{"formula": "MgO", "sg": "Fm-3m", "case": "vacancy of Mg next to interstitial H, charge 0, spin 1/2, about C4v symmetry, nucleus: Mg with 6 O at 2.04 to 2.15 Å, 2.14 Å from the atom with the most spin, mean of 4 alike", "xc": "r2SCAN on HSE06 geometries", "remark": "HSE06, which gave the structure, may spread the hole too far", "C_Q(²⁵Mg) [MHz]": 2.14, "net unpaired spin inside the atomic Voronoi polyhedron [electrons]": -0.005}